First-principles data

Crystal, System, Theory, Remark, Result
bare a-HfO2, "reaction [C6H7N]* + HfCl4 → [C6H7N]·HfCl4* at a full inhibitor layer of aniline (bound by aniline → C6H6N* + H*; 1.7 per nm²), lateral cell area 1.19 nm², under 10 Pa of gas", transition-state theory on optB88-vdW//r²SCAN+rVV10, not checked against measurements; an unconfirmed saddle; one patch of a glass that a learned potential made; with estimated vibrations, "Arrhenius activation energy of the reaction from the adsorbed state (250 °C) 1.35 eV; log10 of the rate constant of the reaction from the adsorbed state in s⁻¹ (250 °C) 0.1; log10 of the reverse rate constant in s⁻¹ (250 °C) 5.6; log10 of the forward rate per site in s⁻¹, ignoring the reverse reaction (250 °C) 0.1"
non-crystalline SiO2 with 4.1 surface OH groups per square nanometer, "reaction [C2H3O2]* + Mo(MeCp)(CO)2(NO) → [C2H3O2]Mo(MeCp)(CO)(NO)* + CO (Mo(MeCp)(CO)2(NO) = dicarbonyl(methylcyclopentadienyl)(nitrosyl)molybdenum) at a full inhibitor layer of acetic acid (bound by AcOH + OH* → C2H3O2* + H2O; 3.4 per nm²), less one molecule per cell,, lateral cell area 1.45 nm², under 10 Pa of gas", transition-state theory on HSE06-D3(BJ)//r²SCAN+rVV10, "not checked against measurements; from a constrained structure, not a true saddle; one patch of a glass that a learned potential made; the slab has a lower form; with estimated vibrations", Arrhenius activation energy of the reaction from the adsorbed state (250 °C) 1.60 eV; log10 of the rate constant of the reaction from the adsorbed state in s⁻¹ (250 °C) -2.9; log10 of the reverse rate constant in s⁻¹ (250 °C) 11.9; log10 of the reaction probability per collision (250 °C) -14.4
"TiN(111) capped by 1 ML O in the next-layer N positions, with one in three O bearing H", "reaction O-H* + Hf(MeCp)2Me2 → O-Hf(MeCp)2Me* + CH4 (Hf(MeCp)2Me2 = dimethylbis(methylcyclopentadienyl)hafnium), lateral cell area 1.62 nm², under 10 Pa of gas", transition-state theory on optB88-vdW//r²SCAN+rVV10, r2SCAN+rVV10 missed its lab check on sticking probabilities; a higher saddle may lie on the way, Arrhenius activation energy of the reaction from the adsorbed state (250 °C) 0.60 eV; log10 of the rate constant of the reaction from the adsorbed state in s⁻¹ (250 °C) 6.3; log10 of the reaction probability per collision (250 °C) -1.2
bare ruthenium(0001), "reaction HfCp(NMe2)3 → C11H22HfN3* + H* (by C-H scission; HfCp(NMe2)3 = (cyclopentadienyl)tris(dimethylamido)hafnium) at a full inhibitor layer of butyl(dimethylamino)dimethylsilane (bound by SiMe2(nBu)(NMe2) → SiC8H20N* + ½ H2; 1.9 per nm²), less one molecule per cell,, lateral cell area 1.57 nm², under 10 Pa of gas", transition-state theory on rev-vdW-DF2//r²SCAN+rVV10, "not checked against measurements; an unconfirmed saddle; the inhibitors move aside, over an unknown barrier; with estimated vibrations", Arrhenius activation energy of the reaction from the adsorbed state (250 °C) 0.57 eV; log10 of the rate constant of the reaction from the adsorbed state in s⁻¹ (250 °C) 7.6; log10 of the reverse rate constant in s⁻¹ (250 °C) 5.5; log10 of the reaction probability per collision (250 °C) -0.2